Crystal & Symmetry & System & Method & Remark & Surface formation energy [J/m^2] \\
\hline
Fe8Pt & I4/mmm & (100) surface, 4.3 Å film & PET-OMat-S (machine-learned potential) & - & 2.5 \\
SnTa$_5$ & Cmmm, No. 65 & (010) slab, 20.5-Å-thick slab & MS-B86bl & doubtful: it includes the strain energy of another functional's geometry & 3.1 \\
HgRb$_2$O$_2$ & I4/mmm, No. 139 & (110) slab, 8.7-Å-thick slab & PBEsol & - & 0.2 \\
Hg$_2$MgSeTe$_2$ & Cm, No. 8 & (010) slab, 9.0-Å-thick slab & PBEsol+D3 & doubtful: it includes the strain energy of another functional's geometry & 0.4 \\
TaCo5Al4 & P4/mmm & (101) surface, 8.2 Å film & mBEEF & doubtful: it includes the strain energy of another functional's geometry & 2.7 \\
ZnCoRuTa & F$\bar{4}$3m, No. 216 & (110) slab, 16.9-Å-thick slab & PBEsol & - & 2.7 \\
copper germanide & I4/mmm, No. 139 & (100) slab, 11.0-Å-thick slab & HSE06 & doubtful: it includes the strain energy of another functional's geometry & 1.2 \\
Pd$_4$LaCaGe$_2$ & P$\bar{6}$m2, No. 187 & (11$\bar{2}$0) slab, 4.3-Å-thick slab & PBEsol & - & 1.0 \\
Hf2AlC MAX phase & P63/mmc & (10-10) surface, 11.2 Å film & r2SCAN+D3(BJ) & doubtful: it includes the strain energy of another functional's geometry & 2.8 \\
ZnAu$_3$ & P$\bar{6}$m2, No. 187 & (11$\bar{2}$0) slab, 5.8-Å-thick slab & HSE06 & doubtful: it includes the strain energy of another functional's geometry & 0.9 \\
In$_2$PdIrBa & P4/nmm, No. 129 & (100) slab, 7.0-Å-thick slab & HSEsol+SOC & doubtful: it includes the strain energy of another functional's geometry & 0.9 \\
Hf2C & R-3m & (11-20) surface, 4.9 Å film & r2SCAN & - & 2.9 \\
ZnCd$_3$Se$_3$Te & Cm, No. 8 & (010) slab, 8.6-Å-thick slab & HSE06 & - & 0.2 \\
BaFeN3 & C2/m & (010) surface, 8.9 Å film & HSE06 & doubtful: it includes the strain energy of another functional's geometry & 0.4 \\
In$_2$Ag$_4$Au$_3$ & C2/m, No. 12 & (100) slab, 8.8-Å-thick slab & PET-OMat-S (machine-learned potential) & - & 0.8 \\
CoNb & P6$_3$/mmc, No. 194 & (10$\bar{1}$0) slab, 12.9-Å-thick slab & HSE06 & doubtful: it includes the strain energy of another functional's geometry & 2.8 \\
hafnia & Pmn2$_1$, No. 31 & (100) slab, 6.8-Å-thick slab & PET-OMAD-S+D3(BJ) (machine-learned potential) & - & 2.2 \\
InAuZr & P6$_3$/mmc, No. 194 & (11$\bar{2}$0) slab, 4.8-Å-thick slab & SevenNet-0 (machine-learned potential) & - & 0.8 \\
GaHf$_6$Sb$_2$ & P$\bar{6}$2m, No. 189 & (10$\bar{1}$0) slab, 13.0-Å-thick slab & HSE06 & doubtful: it includes the strain energy of another functional's geometry & 1.8 \\
Rh$_3$V$_2$Mg & P4/mmm, No. 123 & (101) slab, 10.9-Å-thick slab & r2SCAN+rVV10 & - & 2.4 \\
SnPd$_3$Mg$_2$ & P$\bar{3}$m1, No. 164 & (10$\bar{1}$0) slab, 3.9-Å-thick slab & r2SCAN & - & 1.2 \\
Mn3Sb2 & R-3m & (10-11) surface, 9.0 Å film & PBEsol & doubtful: the cells may be in different spin or electronic states, so their differences needn't come from the stated change & 1.2 \\
Ba2TaAs3 & Cmcm & (100) surface, 12.8 Å film & PBEsol & - & 0.6 \\
GaGeSb & R-3m & (10-11) surface, 14.5 Å film & HSE12 & doubtful: it includes the strain energy of another functional's geometry & 0.7 \\